Computed values

| compound | space group | system | method | remark | result |
|---|---|---|---|---|---|
| monoclinic In2Sb | C2/m | - | r2SCAN meta-GGA | - | DOS within ~0.2 eV of EF 0.482 states/eV per atom |
| orthorhombic ordered Sn1.5Ge0.5C | Imm2 | - | MS1 | - | DOS within ~0.2 eV of EF 0.063 states/eV per atom |
| rhombohedral Mo4Pt | R-3m | - | DFT-LDA | - | DOS within ~0.2 eV of EF 0.852 states/eV per atom |
| hexagonal vanadium disilicide | - | uniaxial [11-20] strain of +2.4% | WC | - | DOS within ~0.2 eV of EF 0.566 states/eV per atom |
| Sc3S2 | R-3m | +2.4% uniaxial strain along [0001], other dimensions held | r2SCAN meta-GGA | - | DOS within ~0.2 eV of EF 0.864 states/eV per atom; free-carrier plasma energy averaged over all directions 2.353 eV; basal-plane Drude plasma energy ħω_p 2.188 eV; c-axis unscreened plasma energy 2.654 eV; orientation-averaged ρλ product 21.95 10⁻¹⁶ Ω m²; in-plane ρ0 × λ (⊥ c) 24.04 10⁻¹⁶ Ω m² |
| orthorhombic HfZr3CN3 | Pmm2 | - | DFT (PBEsol) | doubtful: the k-mesh, or the interpolation on it, may be too coarse | DOS within ~0.2 eV of EF 0.306 states/eV per atom |
| cubic aluminium monotelluride (AlTe) | Fm-3m | uniaxial [001] strain of -1.5% | DFT-LDA | - | DOS within ~0.2 eV of EF 0.429 states/eV per atom; average Fermi velocity 10.02 10⁵ m/s; total energy per atom referenced to zero strain 1.962 meV per atom; σ (uniaxial, tension positive) -1.857 GPa |
| orthorhombic LuPb | Cmcm | at the lattice parameters of ScPb | HSE06 hybrid DFT | - | DOS within ~0.2 eV of EF 0.375 states/eV per atom; average Fermi velocity 6.645 10⁵ m/s |
| Pt2Si | I4/mmm | -1% uniaxial strain along [001] | r2SCAN meta-GGA | - | DOS within ~0.2 eV of EF 0.249 states/eV per atom; average Fermi velocity 10.56 10⁵ m/s; free-carrier plasma energy averaged over all directions 7.401 eV; basal-plane Drude plasma energy ħω_p 6.176 eV; c-axis unscreened plasma energy 9.383 eV; orientation-averaged ρλ product 10.64 10⁻¹⁶ Ω m² |
| orthorhombic IrAl5 | Pmmm | - | DFT-LDA | - | DOS within ~0.2 eV of EF 0.367 states/eV per atom |
| tetragonal LuPd2Si2 | I4/mmm | - | WC | - | DOS within ~0.2 eV of EF 0.474 states/eV per atom |
| tetragonal La2NiInC | P4/mmm | - | DFT-LDA | - | DOS within ~0.2 eV of EF 0.957 states/eV per atom |
| tetragonal Mg4RhCu | I422 | [110]–[001] shear strain: +4.5% | HSE06 hybrid DFT | - | DOS within ~0.2 eV of EF 0.185 states/eV per atom; total energy per atom referenced to zero strain 4.133 meV per atom; shearing stress 1.649 GPa |
| TaAuAg | P4/nmm | - | HSE06 hybrid DFT | - | DOS within ~0.2 eV of EF 0.305 states/eV per atom |
| rhombohedral CrMo4 | R-3m | - | DFT (PBEsol) | - | DOS within ~0.2 eV of EF 0.676 states/eV per atom |
| W2IrNiCu2Al2 | P-4m2 | - | HSE06 hybrid DFT | - | DOS within ~0.2 eV of EF 0.550 states/eV per atom |